Calculated properties

Task: estimate the transition-state theory on HSE06-D3(BJ)//r2SCAN+rVV10 result for dimethylbis(methylcyclopentadienyl)hafnium adsorbed on a full inhibitor layer of (dimethylamino)trimethylsilane (bound by SiMe3(NMe2) + H* → SiC3H9* + C2H7N; 2.8 per nm²) on amorphous SiO2 with 4.1 OH per 100 Å² of surface (1.45 nm² cell) (remark: not checked against measurements; one patch of a glass that a learned potential made; the slab has a lower form; with estimated vibrations).
Answer: log10 of the rate constant of molecular desorption in s⁻¹ (150 °C) 11.1 and log10 of the rate constant of molecular desorption in s⁻¹ (250 °C) 12.5

Task: estimate the transition-state theory on optB88-vdW//r2SCAN+rVV10 result for HfI4 adsorbed on a full inhibitor layer of butanethiol (bound by BuSH → C4H9S* + ½ H2; 6.1 per nm²) on clean copper (111) surface (1.48 nm² cell) (remark: not checked against measurements; with estimated vibrations).
Answer: log10 of the rate constant of molecular desorption in s⁻¹ (150 °C) 12.3

Q: What does transition-state theory on optB88-vdW//r2SCAN+rVV10 give for HfI4 adsorbed on a full inhibitor layer of butylphosphonic acid (bound by BuPO3H2 → PC4H10O3* + ½ H2; 5.7 per nm²), less one molecule per cell, on bare Ru(0001) (1.57 nm² cell) (remark: not checked against measurements; the reference layer relaxed to a lower form; with estimated vibrations)?
A: The log10 of the rate constant of molecular desorption in s⁻¹ (150 °C) is 11.2 and the log10 of the rate constant of molecular desorption in s⁻¹ (250 °C) is 12.4.

Task: estimate the transition-state theory on optB88-vdW//r2SCAN+rVV10 result for tricarbonyl(trimethylenemethane)ruthenium adsorbed on a full inhibitor layer of benzoic acid (bound by PhCOOH + NH2* → C7H5O2* + NH3; 4.3 per nm²), less one molecule per cell, on a-Si3N4 with an areal density of 4.3 per nm² for NH2 and 4.3 per nm² for NH (1.16 nm² cell) (remark: not checked against measurements; one patch of a glass that a learned potential made; the slab has a lower form; with estimated vibrations).
Answer: log10 of the rate constant of molecular desorption in s⁻¹ (150 °C) 9.9, log10 of the rate constant of molecular desorption in s⁻¹ (250 °C) 11.4 and log10 of the rate constant of molecular desorption in s⁻¹ (350 °C) 12.4